* ScPtCuZn [F-43m]: LDA near-Fermi-level density of states (DOS, window half-width ≈ 0.2 eV) 0.493 states/eV per atom, mean Fermi velocity ⟨vF⟩ 6.368 10⁵ m/s